Calculated properties

r2SCAN run on Li3BS3 (Pnma) finished: net magnetic moment = 0.00 μB per atom
r2SCAN run on MgGaAl (I4_1/amd) finished: net magnetic moment = 0.00 μB per atom
HSE06 run on Rb2Tl12Te7 (P-3) finished: net magnetic moment = 0.00 μB per atom
r2SCAN run on NaDyO2 (C2/c) (remark: 4f moments left out) finished: net magnetic moment = 0.00 μB per atom